Calculated properties

Compound, Space group, System, Method, Remark, Result
tetragonal YAgF4, No. 123, with the lattice vectors of LaAgF4, GGA-PBEsol, -, strong-absorption onset (α = 10 μm⁻¹) 5.309 eV; R at 589 nm 6.361 %; optical constant n at 589 nm 1.675; extinction coefficient at 589 nm 0.000; optical constant n at 193 nm 1.925; extinction coefficient at 193 nm 0.326
V2WMo, Fm-3m, at 3 GPa, HSEsol, -, calculated band-gap energy 0.00 eV
tetragonal FeIr2Cd3, No. 123, with the lattice vectors of FeIr2Al3, BLYP, -, "near-Fermi-level density of states (DOS, window half-width ≈ 0.2 eV) 0.568 states/eV per atom; electron spin polarization in an energy window around EF -53.19 %; maximum local spin moment 2.223 μB"
hexagonal Pd3Zn, No. 187, with the lattice vectors of Cu3Zn, r²SCAN, -, "near-Fermi-level density of states (DOS, window half-width ≈ 0.2 eV) 0.654 states/eV per atom; average band velocity magnitude at EF 5.164 10⁵ m/s; Drude plasma energy ħω_p averaged over directions 7.526 eV; Drude plasma frequency for light polarized in the basal plane 7.994 eV; c-axis Drude plasma frequency 6.489 eV; directionally averaged resistivity–mean free path product 6.830 10⁻¹⁶ Ω m²"
rhombohedral NaLaSn2O6, No. 146, -, RPA@r2SCAN, doubtful: it includes the strain energy of another functional's geometry, heat of formation -2.37 eV atom⁻¹
monoclinic ZrTiSn2S2Se6, No. 8, -, rVV10, -, atomic volume 25.1 Å^3/atom
rhombohedral CaIn2PbBr6, No. 146, +1.5% uniaxial deformation along [0001], r²SCAN, -, unit cell dimension a 7.993 angstrom; lattice parameter c 20.15 angstrom; calculated density 4.273 g/cc; mean nearest-neighbour distance 2.988 angstrom; minimum first-shell distance around Pb 3.010 angstrom; distance from lead to the furthest atom in its first coordination sphere 3.046 angstrom
rhombohedral Mg2CdZn2Se5, No. 160, "+1.5% biaxial strain in (0001), no Poisson relaxation", r²SCAN, -, mean nearest-neighbour distance 2.536 angstrom; minimum first-shell distance around Se 2.463 angstrom; distance from selenium to the furthest atom in its first coordination sphere 2.662 angstrom